DFT results

tetragonal Mg(HF$_{2}$)$_{2}$ in P4/nbm; r2SCAN+rVV10; exfoliation energy 12.5 meV/Å²